Simulation summary

Si [Fd-3m, No. 227], ordered alloy with germanium at a site fraction x = 1/8 on the silicon sublattice, neutral Si7Ge cell of symmetry P-43m, in shear on (111) along [11-2], other stresses relaxed by DFT (r2SCAN) → shear-induced dilatation at 42% shear strain -6.2 %, shear-induced dilatation at 45.5% shear strain -7.5 %
C [Fd-3m, No. 227], in hydrostatic tension by DFT (r2SCAN) → change in volume at 12% average linear strain 40.5 %, change in volume at 14% average linear strain 48.2 %, change in volume at 16% average linear strain 56.1 %, change in volume at 18% average linear strain 64.3 %, change in volume at 20% average linear strain 72.8 %, change in volume at 22% average linear strain 81.6 %
Si2 W1 [I4/mmm, No. 139], C11b structure, in tension along [110], other stresses relaxed by DFT (r2SCAN) → volume strain ε_V in tension at ε = 1% 0.8 %, volume strain ε_V in tension at ε = 2.5% 1.9 %, volume strain ε_V in tension at ε = 5% 3.8 %, volume strain ε_V in tension at ε = 7.5% 5.8 %, volume strain ε_V in tension at ε = 10% 7.8 %
N4 Si3 [P6_3/m, No. 176], β-Si3N4-type structure, in compression along [0001], other stresses relaxed by DFT (r2SCAN) → ΔV/V_0 at a compressive strain of 0.8% -0.5 %, ΔV/V_0 at a compressive strain of 2% -1.3 %, ΔV/V_0 at a compressive strain of 4% -2.7 %, ΔV/V_0 at a compressive strain of 6% -4.1 %, ΔV/V_0 at a compressive strain of 8% -5.5 %, ΔV/V_0 at a compressive strain of 10% -6.9 %
O2 Si1 [P3_121, No. 152], α-quartz structure, in tension along [2-1-10], other stresses relaxed by DFT (r2SCAN) → volume strain ε_V in tension at ε = 30% 13.6 %, volume strain ε_V in tension at ε = 32.5% 14.4 %
Al1 N1 [P6_3mc, No. 186], wurtzite structure, in tension along [10-10], other stresses relaxed by DFT (r2SCAN) → volume strain ε_V in tension at ε = 1% 0.5 %, volume strain ε_V in tension at ε = 2.5% 1.3 %, volume strain ε_V in tension at ε = 5% 2.6 %, volume strain ε_V in tension at ε = 7.5% 3.9 %, volume strain ε_V in tension at ε = 10% 5.1 %, volume strain ε_V in tension at ε = 12.5% 6.2 %
N1 Ta1 [P-6m2, No. 187], WC-type structure, in compression along [0001], other stresses relaxed by DFT (r2SCAN) (remark: past the first instability in r2SCAN) → ΔV/V_0 at a compressive strain of 22% -12.0 %, ΔV/V_0 at a compressive strain of 24% -12.5 %, ΔV/V_0 at a compressive strain of 25% -11.5 %, ΔV/V_0 at a compressive strain of 25.5% -10.7 %, ΔV/V_0 at a compressive strain of 26% -8.8 %
Al1 Ru1 [Pm-3m, No. 221], in tension along [110], other stresses relaxed by DFT (r2SCAN) (remark: run without spin, though a magnetic state lies lower at the highest stress) → volume strain ε_V in tension at ε = 1% 0.5 %, volume strain ε_V in tension at ε = 2.5% 1.2 %, volume strain ε_V in tension at ε = 5% 2.5 %, volume strain ε_V in tension at ε = 7.5% 3.9 %, volume strain ε_V in tension at ε = 10% 5.4 %, volume strain ε_V in tension at ε = 12.5% 7.1 %
Ti [P6_3/mmc, No. 194], in tension along [0001], other stresses relaxed by DFT (r2SCAN) (remark: in r2SCAN the structure is unstable, or nearly so, even before it's strained) → volume strain ε_V in tension at ε = 15% 6.1 %, volume strain ε_V in tension at ε = 17.5% 6.5 %, volume strain ε_V in tension at ε = 20% 7.2 %, volume strain ε_V in tension at ε = 22.5% 8.0 %, volume strain ε_V in tension at ε = 25% 9.3 %, volume strain ε_V in tension at ε = 27.5% 10.6 %
Al [Fm-3m, No. 225], in compression along [111], other stresses relaxed by DFT (r2SCAN) → ΔV/V_0 at a compressive strain of 12% -1.7 %
C1 Si1 [P6_3mc, No. 186], 4H polytype, in tension along [2-1-13], other stresses relaxed by DFT (r2SCAN) → volume strain ε_V in tension at ε = 1% 0.8 %, volume strain ε_V in tension at ε = 2.5% 2.0 %, volume strain ε_V in tension at ε = 5% 4.0 %, volume strain ε_V in tension at ε = 7.5% 6.0 %, volume strain ε_V in tension at ε = 10% 8.0 %, volume strain ε_V in tension at ε = 12.5% 10.1 %
N1 Ti1 [Fm-3m, No. 225], in shear on (111) along [-1-12], other stresses relaxed by DFT (r2SCAN) → shear-induced dilatation at 1.4% shear strain 0.0 %, shear-induced dilatation at 3.5% shear strain 0.1 %, shear-induced dilatation at 7% shear strain 0.4 %, shear-induced dilatation at 10.5% shear strain 0.9 %, shear-induced dilatation at 14% shear strain 1.6 %